Computed values

* α-cristobalite SiO2(101) with 4.9 single silanols per nm², band of the rock of CH3 bonded to C (the highest in wavenumber of 5 such; one mode per cell) at the reacting site after the step O-HfCl3* + tBuOH → O-HfCl2(OtBu)* + HCl (earlier: HfCl4 binds at O-H and loses Cl as HCl), 1.6 nm² cell: rev-vdW-DF2 (remark: not checked against measurements; the product may have lower forms) IR intensity per cell with the field normal to the surface 7.2 km/mol